First-principles data

Compound & Space group & Case & Method & Result \\
\hline
AlIn$_{3}$N$_{3}$P & #6 & - & PBEsol & E$_{form}$ -0.19 eV per atom \\
WSe2 & Pnma & on the lattice of WTe2 & rVV10 & mean nearest-neighbour distance 2.613 angstrom; mean distance between the selenium site and the 3 closest atoms 2.661 angstrom \\